{"formula": "MgFePt2", "sg": "P4/mmm", "case": "-0.5% biaxial strain in the (001) plane", "xc": "revTPSS", "net magnetic moment μ [μ_B/atom]": 0.89}
{"formula": "MoTeS4", "sg": "P2/m", "case": "+2% biaxial strain in the (100) plane", "xc": "OFR2", "net magnetic moment μ [μ_B/atom]": 0.33}